Calculated properties

Compound & System & Theory & Remark & E$_{pen}$ through the adlayer (relative to the gas phase) [eV] \\
\hline
TiCl$_{4}$ on H-covered, Si-terminated TiSi$_{2}$(111) (C54 phase, H coverage 17.6 nm⁻²) & supercell area of 1.36 nm² & r2SCAN+rVV10//rev-vdW-DF2 & the layer has a lower arrangement that the search missed; the search may have missed a lower arrangement of the layer; may include a further rebuilding of the surface; a rough estimate, and no saddle; the path's top lies elsewhere & 0.14 \\
SiH$_{3}$N(CH$_{3}$)$_{2}$ on CH$_{3}$-covered, Si-terminated NbSi$_{2}$(10$\bar{1}$2) (CH$_{3}$ coverage 7.8 nm⁻²) & supercell area of 1.53 nm² & optB88-vdW//rev-vdW-DF2 & may include a further rebuilding of the surface; a rough estimate, and no saddle; the path's top lies elsewhere & 0.34 \\